Simulation summary

formula & space group & theory & remark & net moment [μB per atom] \\
\hline
Th2Zn17-type Sm$_2$Fe$_{15}$Al$_2$ & R$\bar{3}$m & r²SCAN & 4f moments left out & 1.94 \\
ScCrO4 & Cmm2 & r2SCAN+U & - & 0.17 \\